According to HSE06, Mg on Si's site next to interstitial K in alpha-quartz SiO2 [P3221] (charge 0, spin 1/2, about C1 symmetry) (remark: HSE06, which gave the structure, may spread the hole too far) has a total spin population on the K atoms of 0.01 electrons, a total spin population on the Mg atoms of -0.01 electrons, a total spin population on the O atoms of 1.00 electrons and a total spin population on the Si atoms of 0.00 electrons.